Calculated properties

According to r2SCAN on r2SCAN+rVV10 geometries, a Pca2_1 ZrO2 (100) slab in vacuum (6 cation layers) (polar direction c, surface excess of 1 O per 26 Å² on each side, as peroxo species) (remark: not checked against measurements) has a bulk energy difference ΔE, parent phase minus monoclinic (P21/c) phase of 50.0 meV per cation. According to LDA on r2SCAN+rVV10 geometries, a free-standing (112) film of 8 cation layers cut from tetragonal (P42/nmc) HfO2 (indexed on a 3.6 × 3.6 × 5.2 Å cell, with 3 HCl taken up on each face per 36 Å² cell) (remark: not checked against measurements) has a bulk energy difference ΔE, parent phase minus monoclinic (P21/c) phase of 114.6 meV per cation. According to one-shot HSE06 on r2SCAN+rVV10 orbitals and geometries, a free-standing (011) film of 8 cation layers cut from polar orthorhombic (Pca21) Hf0.5Zr0.5O2 (polar axis c, Hf and Zr in alternate planes, with 1 NH3 taken up on each face per 37 Å² cell) (remark: not checked against measurements) has a bulk energy difference ΔE, parent phase minus monoclinic (P21/c) phase of 66.1 meV per cation.